Calculated properties

At the B3LYP-D4/C-PCM with no outer waters level, the aqueous species Co(N<sub>2</sub>H<sub>4</sub>)(H<sub>2</sub>O)<sub>5</sub>²⁺ (octahedral, quartet, ligand bound by 1 amine N; ligand, in any protonation state: hydrazine) shows a d(Co–N_amine) of 2.148 Å, a length of the shortest Co–OH₂ bond of 2.125 Å and a longest Co–OH2 bond length of 2.142 Å.
According to B3LYP-D4/C-PCM with no outer waters, aqueous [Co(C2H8N2)(H2O)4]²⁺ (octahedral, quartet, ligand bound by 2 amine N; ligand, in any protonation state: ethylenediamine) has a d(Co–N_amine) of 2.140 Å, a length of the shortest Co–OH₂ bond of 2.146 Å and a longest Co–OH2 bond length of 2.162 Å.